Simulation summary

When the reaction O-H* + TiBr4 → O-TiBr3* + HBr on amorphous SiO2 with 4.1 OH/nm² (1.45 nm² cell) is calculated with r2SCAN+rVV10 (remark: this method missed its lab check on barriers; a higher saddle may lie on the way; a lower path may exist; one patch of a glass that a learned potential made; the slab has a lower form), the saddle-point energy relative to the isolated reactants is -0.23 eV.